{"formula": "Al2NiNb", "sg": "No. 119", "case": "+3% biaxial strain in the (001) plane", "xc": "PBEsol", "out-of-plane strain ε_⊥ for the (001) orientation [%]": -3.472}
{"formula": "AlGa2Sb3", "sg": "No. 119", "case": "-2% biaxial strain in the (001) plane", "xc": "PBEsol", "out-of-plane strain ε_⊥ for the (001) orientation [%]": 1.861}